DFT results

At the HSE03 level, ZnPd2Cu (Fm-3m) shows an average DOS within approximately ±0.2 eV of the Fermi level of 0.128 states/eV per atom.
According to DFT-r2SCAN, InAuPt (Imma, #74) has an average DOS within approximately ±0.2 eV of the Fermi level of 0.178 states/eV per atom, an arithmetic mean of the Voigt and Reuss shear moduli of 48.49 GPa, an aggregate Young's modulus Y (VRH) of 128.6 GPa, a Poisson's ratio ν_H in the Hill approximation of 0.326, a longitudinal sound velocity v_l (polycrystalline) of 3.750 km/s and an isotropic aggregate V_S of 1.905 km/s.
According to r²SCAN-L, Zn₄Ag₃Pt (P4/mmm, #123) has an average DOS within approximately ±0.2 eV of the Fermi level of 0.287 states/eV per atom.
According to optB86b-vdW, Ca2ZnNSb (P4/mmm) has an average DOS within approximately ±0.2 eV of the Fermi level of 0.106 states/eV per atom.